Calculated properties

optB88-vdW//rev-vdW-DF2 predicts that MoHCp(CO)3 adsorbed on Mo(110) precovered with 11.4 H per nm² (A = 1.75 nm²) (remark: the same calculation in rev-vdW-DF2 missed its lab check on clean surfaces; it may split as it lands; an adsorbed state may be short-lived) has a change in adsorption energy from the clean surface (positive if weaker) of 0.99 eV.